{"compound": "YLa", "space_group": "R3m, no. 160", "system": "(11-20) slab, slab thickness = 3.7 Å", "method": "rev-vdW-DF2", "DOS near EF (about ±0.2 eV) [states/eV per atom]": 2.590}
{"compound": "Nb2CN", "space_group": "P-3m1, no. 164", "method": "LDA", "DOS near EF (about ±0.2 eV) [states/eV per atom]": 0.422, "average Fermi velocity [10⁵ m/s]": 4.587}
{"compound": "AgScGe", "system": "(10-10)-cut slab, roughly 8 angstroms thick, using the ordered phase's crystallographic axes, outermost silver atoms replaced by cadmium", "method": "GGA-PBEsol", "DOS near EF (about ±0.2 eV) [states/eV per atom]": 0.716}
{"compound": "Al4CuPt", "space_group": "I422, no. 97", "method": "LDA", "remark": "doubtful", "DOS near EF (about ±0.2 eV) [states/eV per atom]": 0.392}